Calculated properties

Q: What does the RPA on the spins' coupling (on r²SCAN+U's orbitals) give for K<sub>2</sub>NiO<sub>2</sub> in I4/mmm?
A: The RPA energy difference ΔE = E(AFM) − E(FM) is -7 meV per magnetic atom.